Simulation summary

compound  case  functional  hole mass (harmonic mean over directions) [m_e]  energy relative to the unstrained cell [meV/atom]  uniaxial stress, positive in tension [GPa]
β-Li₃AsO₄  +2.4% uniaxial strain along [001], other dimensions held  GGA-PBEsol  2.929  2.096  2.771